First-principles data

- amorphous HfO2 with 6.7 OH per nm², reaction O-[C3H9Si]* + HfI4 → O-HfI3* + [C3H9Si]I at a full inhibitor layer of (dimethylamino)trimethylsilane (bound by SiMe3(NMe2) + H* → SiC3H9* + C2H7N; 2.5 per nm²), less one molecule per cell,, 1.19 nm² cell, gas at 10 Pa: transition-state theory on rev-vdW-DF2//r²SCAN+rVV10 (remark: not checked against measurements; one patch of a glass that a learned potential made; with estimated vibrations) log10 of the net rate per site in s⁻¹, ignoring competing reactions (150 °C) -4.8, log10 of the net rate per site in s⁻¹, ignoring competing reactions (250 °C) -4.3, log10 of the net rate per site in s⁻¹, ignoring competing reactions (350 °C) -3.8